First-principles data

FeTl3 [P42/mnm]; r²SCAN; net magnetization: 0.66 Bohr magnetons per atom
In7P2Sb5 [R3m]; PET-MAD-S 1.6+D3(BJ) (machine-learned potential); C44: 19.18 GPa; Poisson's ratio (Voigt–Reuss–Hill average): 0.307; Vickers hardness (empirical model): 3.282 GPa; longitudinal acoustic velocity (polycrystalline average): 3.758 km s⁻¹; S-wave velocity of the polycrystalline material: 1.984 km s⁻¹; elastic Debye temperature θD: 208.7 K
Ca2Al2In [Immm], on the lattice of Ca2Zn2In; HSEsol; calculated electronic band gap: 0.00 eV
Y4SiGe3O14 [Pm]; r²SCAN; calculated electronic band gap: 4.70 eV
Ta2V2C3 [R3m], on the lattice of Ta2Nb2C3; GGA-PBEsol (remark: doubtful); room-temperature resistivity: 150.5 micro-ohm cm
CuPb2As3 [Cc], +3% biaxial strain in the (010) plane, other dimensions held; HSE; DOS near EF (about ±0.4 eV): 0.149 states/eV per atom; strain energy: 18.29 meV/atom; avg. in-plane stress (+ = tension): 3.327 GPa
LaSb2O4Br [P4/mmm]; r2SCAN+D3(BJ); mean atomic volume: 17.1 Å^3/atom
In3GaP2Sb2 [R3m], +3.6% biaxial strain in the (0001) plane, other dimensions held; r²SCAN; avg. NN distance rNN: 2.624 angstrom; shortest center-to-vertex distance in the In coordination polyhedron: 2.591 angstrom; longest In bond length in the first coordination shell: 2.866 angstrom